First-principles data

L12 VIr3, Na dopant on a vanadium site, 1 in 8 by DFT-PBEsol → electronic density of states near the Fermi level (within about 0.4 eV) 0.654 states/eV per atom
Mg4La2PtPd (Amm2), Lu dopant on a La site (next to 10 Mg and 3 Pd), 1 in 6 by DFT-r2SCAN → electronic density of states near the Fermi level (within about 0.4 eV) 0.528 states/eV per atom
YbOs2 (P63/mmc) by DFT-HSE06 → electronic density of states near the Fermi level (within about 0.4 eV) 0.910 states/eV per atom
ordered Zr0.25Ti0.75Au (P4mm), neutral vacant Ti site (next to 6 Au, 6 Ti and 2 Zr), 32-atom cell by DFT-r2SCAN → electronic density of states near the Fermi level (within about 0.4 eV) 0.666 states/eV per atom
Sr2IrCu3Ga4 (P-4m2) by DFT (LDA) → electronic density of states near the Fermi level (within about 0.4 eV) 0.494 states/eV per atom
Ag3Au5Sn8 (C2/m) by DFT-PBEsol → electronic density of states near the Fermi level (within about 0.4 eV) 0.345 states/eV per atom, excess enthalpy over a mechanical mixture of P63/mmc AuSn and P63/mmc AgSn -8.104 meV per atom
MoCoP (Pnma), neutral vacant Co site, 24-atom cell by DFT-PBEsol → electronic density of states near the Fermi level (within about 0.4 eV) 0.756 states/eV per atom
ordered W0.1Mo0.9 (P4/mmm) by DFT-PBEsol → electronic density of states near the Fermi level (within about 0.4 eV) 0.631 states/eV per atom
In4N3As (Pmm2), Si dopant on an In site (next to 2 N), 1 in 16 by DFT-HSE06 → electronic density of states near the Fermi level (within about 0.4 eV) 0.063 states/eV per atom
ordered GaAs0.4Sb0.6 (Cm) by DFT (LDA) → electronic density of states near the Fermi level (within about 0.4 eV) 0.053 states/eV per atom
ZrPtGe (P63mc), Sn dopant on a Ge site, 1 in 12 by r2SCAN+SOC → electronic density of states near the Fermi level (within about 0.4 eV) 0.241 states/eV per atom
MgSc3O (Pm-3m), neutral vacant Sc site, 40-atom cell by OFR2 → electronic density of states near the Fermi level (within about 0.4 eV) 0.712 states/eV per atom
Zr4CoGa (P4/mcc), neutral vacant Co site, 24-atom cell by DFT-r2SCAN → electronic density of states near the Fermi level (within about 0.4 eV) 1.216 states/eV per atom
TiNbSi4 (C2/m), W dopant on a Nb site, 25% W by DFT-r2SCAN → electronic density of states near the Fermi level (within about 0.4 eV) 0.393 states/eV per atom
Ca5Ag2Al (Fmmm), neutral Ag on the Al site, 32-atom cell by MGGAC → electronic density of states near the Fermi level (within about 0.4 eV) 0.597 states/eV per atom
Cu2CdPbTe4 (Fmm2) by DFT-PBEsol → electronic density of states near the Fermi level (within about 0.4 eV) 0.367 states/eV per atom
NbMo3S4Se4 (P-6m2), neutral vacant Se site (next to 3 Mo), 36-atom cell by r2SCAN+D3(BJ) → electronic density of states near the Fermi level (within about 0.4 eV) 0.266 states/eV per atom
Ag7In (Fm-3m), Sn dopant on an In site, 1 in 4 by DFT-r2SCAN → electronic density of states near the Fermi level (within about 0.4 eV) 0.234 states/eV per atom
TiTaCu (P4/nmm), neutral interstitial C atom, 24-atom cell by r2SCAN+SOC → electronic density of states near the Fermi level (within about 0.4 eV) 0.805 states/eV per atom
TiMn2Al (Fm-3m), Sn substituting for Al, 1 in 8 by vdW-DF-cx (remark: doubtful) → electronic density of states near the Fermi level (within about 0.4 eV) 0.758 states/eV per atom, spin polarization near EF -75.86 %, net μ_spin per cell 22.68 μ_B, largest local spin magnetic moment μ_spin 1.700 μ_B
ordered Mg0.75Zn0.25Ga (P-1) by DFT-PBEsol → electronic density of states near the Fermi level (within about 0.4 eV) 0.370 states/eV per atom
ordered Hf0.5Zr0.5GeAs (P4mm) by DFT (LDA) → electronic density of states near the Fermi level (within about 0.4 eV) 0.344 states/eV per atom
HfRhNi2 (P4/mmm), neutral vacant Hf site, 32-atom cell by optPBE-vdW → electronic density of states near the Fermi level (within about 0.4 eV) 1.057 states/eV per atom, spin polarization near EF -14.86 %, net μ_spin per cell 4.109 μ_B, largest local spin magnetic moment μ_spin 0.287 μ_B
TaW3Se5Te3 (P3m1), Cl substituting for Se (site 1 of 5), 1 in 15 by rev-vdW-DF2 → electronic density of states near the Fermi level (within about 0.4 eV) 0.364 states/eV per atom